Calculations on NaInSe2 (P-3m1) (-3% biaxial strain in the (0001) plane) with r2SCAN+rVV10 yield an energy relative to the unstrained cell of 17.23 meV/atom and a mean in-plane stress, positive in tension of -4.058 GPa.
With GGA-PBEsol, we obtain for GaAsTe2 (R-3m) a formation energy of -0.07 eV/atom.
With HISS, we obtain for MnAl$_2$ (P6/mmm) (remark: not the ground state) a density of states within about 0.4 eV of the Fermi level of 0.352 states/eV per atom, a spin polarisation near the Fermi level of 4.26 %, a highest zone-centre vibration of the computed cell of 332.4 cm⁻¹ and a largest spin moment on one atom of 4.298 μB.
Calculations on MgCdSi$_2$Sb$_4$ (I-4) with mBEEF yield a formation energy of -0.03 eV/atom.